With DFT (r2SCAN), we obtain for ZrAl₂ intermetallic (Fd3̄m) a net magnetic moment μ of 0.00 μ_B/atom.
Calculations on the vanadium cobalt arsenide VCoAs (Pnma) with DFT (r2SCAN) yield a D_calc of 7.95 g/cm^3, a formation energy ΔEcp relative to the most competing phases of -2 meV atom⁻¹ and an atomisation energy per atom of 4.53 eV/atom.
With DFT (PBE), we obtain for CsRbI2 (R-3m) a D_calc of 3.47 g/cm^3, a formation energy ΔEcp relative to the most competing phases of 2 meV atom⁻¹ and an atomisation energy per atom of 2.57 eV/atom.
With r2SCAN+U, we obtain for the cobalt fluoride Co₅F₁₄ (P1̄) a calculated bandgap energy of 0.81 eV.
Calculations on BaIClF (I4/mmm) with DFT (r2SCAN) yield a net magnetic moment μ of 0.00 μ_B/atom.
Calculations on Nb₂BS₂ (R3̄m) with DFT (PBE) yield a formation energy of -0.80 eV/atom.
With hybrid DFT (HSE06), we obtain for Y2U2S3 (R-3m) a volume of 19.7 A^3/atom.
Calculations on the barium niobium oxide Ba₃Nb₂O₈ (R3̄) with r2SCAN+rVV10 yield a D_calc of 5.41 g/cm^3 and an atomisation energy per atom of 6.51 eV/atom.
With DFT (r2SCAN), we obtain for TcC₄N₃ (R3̄c) a volume of 10.3 A^3/atom.
Calculations on the cesium lithium scandium fluoride Cs₂LiScF₆ (Fm3̄m) with DFT (r2SCAN) yield a D_calc of 4.44 g/cm^3, a formation energy ΔEcp relative to the most competing phases of 36 meV atom⁻¹ and an atomisation energy per atom of 4.78 eV/atom.
Calculations on CuIn₈Sn intermetallic (P4/mmm) with DFT (r2SCAN) yield a net magnetic moment μ of 0.00 μ_B/atom.
Calculations on Li₂HfTeO₆ (R3) with hybrid DFT (HSE06) yield a net magnetic moment μ of 0.00 μ_B/atom.